* F4V [P21/c]: r2SCAN+U+rVV10 E_exf 16.1 meV/Å², exfoliation energy E_exf 42 meV atom⁻¹, single-layer ionization energy (IE) 8.99 eV, depth of the monolayer conduction band minimum below the vacuum level 6.79 eV
* Fe2Se [Cmcm]: r2SCAN+rVV10 E_exf 25.6 meV/Å², exfoliation energy E_exf 53 meV atom⁻¹, monolayer DOS at E_F 0.46 per eV per atom, monolayer WF 5.09 eV, net moment μ_net of the free-standing layer 5.77 μB per formula unit
* GaPSSi [P3m1]: r2SCAN+rVV10 E_exf 15.2 meV/Å², exfoliation energy E_exf 42 meV atom⁻¹, exfoliation energy from a more stable stacking 16.3 meV/Å², vacuum level shift ΔE_vac across the layer 0.29 eV
* CrPSSe3 [C2/m]: r2SCAN+rVV10 E_exf 17.8 meV/Å², exfoliation energy E_exf 63 meV atom⁻¹, single-layer ionization energy (IE) 5.60 eV, depth of the monolayer conduction band minimum below the vacuum level 4.66 eV
* BiGaAl2S6 [C2/c]: r2SCAN+rVV10 E_exf 15.1 meV/Å², exfoliation energy E_exf 63 meV atom⁻¹, single-layer ionization energy (IE) 6.43 eV
* C6FeKN3O3 [R-3]: r2SCAN+rVV10 E_exf 10.2 meV/Å², exfoliation energy E_exf 14 meV atom⁻¹, single-layer ionization energy (IE) 6.68 eV, depth of the monolayer conduction band minimum below the vacuum level 1.69 eV
* Ba4Pd [I4/mmm]: r2SCAN+rVV10 E_exf 56.5 meV/Å², exfoliation energy E_exf 459 meV atom⁻¹, monolayer DOS at E_F 1.20 per eV per atom, monolayer WF 2.35 eV, monolayer thickness excluding van der Waals radii 6.32 Å
* AlCuSr2 [R3m]: r2SCAN+rVV10 E_exf 36.7 meV/Å², exfoliation energy E_exf 154 meV atom⁻¹, monolayer DOS at E_F 0.50 per eV per atom, monolayer WF 2.59 eV, monolayer thickness excluding van der Waals radii 3.96 Å